Simulation summary

1. Mg4O7V3 (R-3): HSE06 net magnetization 0.0 μB/atom
2. NaO5Pb3Pm (Pmna): r²SCAN (remark: 4f moments left out) net magnetization 0.0 μB/atom
3. hexagonal cesium nickel fluoride: r²SCAN (remark: the magnetic order is undecided) net magnetization 0.4 μB/atom [measured: CsNiF3 (phase not stated): saturation moment per atom 0.12 μB (4.2 K, not the form ordering near 2.7 K)]
4. HBO2 (Pca21): r²SCAN net magnetization 0.0 μB/atom
5. Cu2Ga2TaSe5 (Pm): r2SCAN+rVV10 net magnetization 0.0 μB/atom
6. Ag2O6S3 (C2/c): r2SCAN+rVV10 net magnetization 0.0 μB/atom
7. Cu2O4Zr (I4_1/a): r2SCAN+rVV10 net magnetization 0.0 μB/atom
8. As3Ba3Rh (Cmce): r²SCAN net magnetization 0.0 μB/atom
9. BeGe2P2 (I-4m2): r2SCAN+rVV10 net magnetization 0.0 μB/atom
10. HfMg4N4 (C2/c): r²SCAN net magnetization 0.0 μB/atom
11. AlSe3Ti (Cmc2_1): r2SCAN+rVV10 (remark: the magnetic order is undecided) net magnetization 0.2 μB/atom
12. Ta2N (P-31m): r²SCAN net magnetization 0.0 μB/atom
13. Co2IrO4 (Imma): r2SCAN+U (remark: the magnetic order is undecided) net magnetization 0.0 μB/atom
14. Ag4CaO3 (P-1): r²SCAN net magnetization 0.0 μB/atom
15. IrMn2 (Cmcm): r²SCAN net magnetization 0.0 μB/atom
16. Cl14Fe3K4Li (C2/m): r2SCAN+U+rVV10 net magnetization 0.0 μB/atom